Calculated properties

Formula; Symmetry; Case; Functional; Remark; Result
Co1 Fe1 Pt1; I4mm; -; MACE-MPA-0 (machine-learned potential); -; formation energy -0.09 eV per atom
Mo1 Ru2 Si3 Zr3; Amm2; -; MACE-MPA-0 (machine-learned potential); -; formation energy -0.87 eV per atom
AgAlTeSe; I212121; -; PET-MAD-S 1.6+D3(BJ) (machine-learned potential); -; "shear modulus (Hill average) 15.12 GPa; Young's modulus (Hill average) 41.25 GPa; highest zone-centre vibration of the computed cell 342.5 cm⁻¹; energy of mixing from AgAlTe2 and AgAlSe2 in the I-42d structure 13.11 meV/atom; Poisson's ratio (Hill average) 0.364; longitudinal speed of sound in a polycrystal 3.671 km/s"
As1 Rh6 Sn3 Sr1; P6̄m2; -; PBEsol; -; density of states within about 0.4 eV of the Fermi level 0.452 states/eV per atom
Ce1 In5 Ir1; P4/mmm; Sn-on-In substitution (Sn_{In}) (12-fold site), sublattice concentration 1/20; PET-OMat-S (machine-learned potential); -; substitution energy -0.21 eV
SiO2; P21; Pd substituting for Si (site 2 of 2), 1 in 16; PBEsol; -; "mean distance from the doped site to its 4 nearest neighbours 1.903 Å; change in volume per atom -1.573 %"
Mo1 N3 Y1; C2/c; -; PBEsol; -; volume 14.4 Å³ per atom
As2 In4 N1 P1; Pm; Sb-on-P substitution (Sb_{P}), sublattice concentration 1/4; r2SCAN; -; "lattice constant a 6.728 Å; lattice constant b 4.091 Å; lattice constant c 7.143 Å; mean distance from the doped site to its 4 nearest neighbours 2.736 Å; change in volume per atom 2.105 %"
HfMnPd14; P4/mmm; neutral Hf-on-Pd antisite (site 2 of 5), 32-atom cell, from the pure elements; optB88-vdW; doubtful: it includes the strain energy of another functional's geometry; formation energy -3.03 eV
Cu2 Ni2 Ru1; R3̄m; (112̄0) surface, 5.1 Å thick film; PBEsol; -; "mean distance to the nearest neighbour 2.416 Å; distance between the film's outermost nuclei 3.619 Å; shortest distance between two atoms 2.398 Å"
C1 Mg2 N1 Zr4; P3̄m1; neutral N vacancy defect (Vac_{N}), 32-atom host supercell; r2SCAN; -; "mean outward shift of the defect site's first shell of neighbours 0.062 Å; largest shift of a host atom 0.067 Å"
SmAgPb; P63mc; (10-10) surface, 4.2 Å film; PBEsol+SOC; -; work function 3.93 eV
Al1 Cu1 Mg2; -; slab cut parallel to the (0001) plane, ~13 Å thick, indexed on the ordered crystal's axes, outermost Mg replaced by Zn; HSE06; -; density of states within about 0.2 eV of the Fermi level 0.254 states/eV per atom
Sn3Ge5; Pmm2; Al substituting for Sn (site 1 of 3), 1 in 12; r2SCAN; -; "lattice constant a 4.181 Å; lattice constant b 8.491 Å; lattice constant c 6.055 Å; mean distance from the doped site to its 4 nearest neighbours 2.492 Å; change in volume per atom -1.477 %"
tungsten dinitride (WN₂); P6₄22; (112̄0) surface, 9.7 Å thick film; HISS+SOC; doubtful: it includes the strain energy of another functional's geometry; surface energy 2.99 J/m²
Sn4Sb2TeSe; Fmm2; neutral Sb vacancy, 32-atom cell; r2SCAN; -; density of states within about 0.4 eV of the Fermi level 0.362 states/eV per atom
Se10 Sn4 Ti1; C2/m; nanosheet, 1-layer-thick film; r2SCAN+D3(BJ); -; formation energy -0.50 eV per atom
Cu1 Ta1 Ti1 V3; R3m; -; r2SCAN+SOC; doubtful: it includes the strain energy of another functional's geometry; energy of mixing from Ti2V3Cu and Ta2V3Cu in the R-3m structure 5.911 meV/atom
Ba3 O9 Sb2 Y1; P3̄m1; neutral O vacancy defect (Vac_{O}) (next to 2 Sb), 30 atoms per supercell, pure elements as reference; r2SCAN; doubtful; formation energy 3.05 eV
C1 Ge4 Si9; Cm; -; r2SCAN; -; mean distance from Ge to its 4 nearest neighbours 2.392 Å
Ni1 Sc1 Si3; Cmmm; (100) surface, 5.7 Å thick film; r2SCAN; -; work function 4.65 eV
ordered WS₁.₅Te₀.₅; C2/m; nanosheet, 2 layers thick; BEEF-vdW; -; electron effective mass 0.46 electron masses
wolframite-type scandium tantalate; P2/c; In-on-Ta substitution (In_{Ta}), sublattice concentration 1/8; evGW0@r2SCAN; -; "theoretical widest gap near the Fermi level 3.951 eV; theoretical gap between filled and empty levels 2.045 eV"
In2Ga3As2Sb3; Imm2; -; r2SCAN; -; "lattice constant a 4.329 Å; lattice constant b 4.329 Å; lattice constant c 30.64 Å; density 5.517 g/cm³; mean distance to the nearest neighbour 2.617 Å; shortest distance between two atoms 2.535 Å"
ordered TiCuAl₅.₅Ga₀.₅; P1; two solute atoms far from each other; r2SCAN; doubtful: the cells may differ in a second way, such as a distortion that only some of them made, so their differences needn't come from the stated change; interaction energy of the pair (negative for attraction) -0.081 eV
Ca1 O4 Pu1; R3̄m; neutral Ca antisite on the Pu site (Ca_{Pu}), 24-atom host supercell; PBEsol+SOC; doubtful; "density of states within about 0.4 eV of the Fermi level 0.543 states/eV per atom; net spin moment of the cell 2.581 μB; largest spin moment on one atom 1.073 μB; largest orbital moment on one atom, in size 0.830 μB"
NaLi2AgI4; I-42m; (100) surface, 9.9 Å film; HSE06; -; theoretical band gap 3.50 eV
In2 Pt5 Rh1; Pbam; neutral Rh antisite on the In site (Rh_{In}), 32 atoms per supercell, pure elements as reference; MS-PBEl; doubtful: it includes the strain energy of another functional's geometry; formation energy 1.72 eV
In1 La2 Zn2; P4/mbm; (100) surface, 14.4 Å thick film; N12; -; density of states within about 0.2 eV of the Fermi level 0.996 states/eV per atom
Au1 Co1 O2; R3̄m; neutral Co vacancy defect (Vac_{Co}), 28-atom host supercell; r2SCAN; -; "mean outward shift of the defect site's first shell of neighbours 0.144 Å; largest shift of a host atom 0.151 Å"
lithium trivanadate (LiV₃O₈); P2₁/m; -; HSE06; -; "lattice constant a 6.779 Å; lattice constant b 3.542 Å; lattice constant c 11.76 Å"
Pt2Ni3Cu5; P-6m2; Au substituting for Ni (site 2 of 2), 16.7% Au; vdW-DF2; -; "density of states within about 0.4 eV of the Fermi level 0.830 states/eV per atom; largest spin moment on one atom 0.159 μB"